{"compound": "gaseous HfCl4(NCMe)", "system": "name: (acetonitrile)tetrachlorohafnium", "method": "G0W0@ωB97X-D3(BJ)//ωB97X-D3(BJ)", "remark": "not checked against measurements", "binding energy of occupied level 7 counted down from the HOMO, degenerate levels counted once [eV]": 13.3, "binding energy of occupied level 8 counted down from the HOMO, degenerate levels counted once [eV]": 14.4, "binding energy of occupied level 9 counted down from the HOMO, degenerate levels counted once [eV]": 16.6, "binding energy of occupied level 10 counted down from the HOMO, degenerate levels counted once [eV]": 17.5, "binding energy of occupied level 11 counted down from the HOMO, degenerate levels counted once [eV]": 18.9, "binding energy of occupied level 12 counted down from the HOMO, degenerate levels counted once [eV]": 23.9}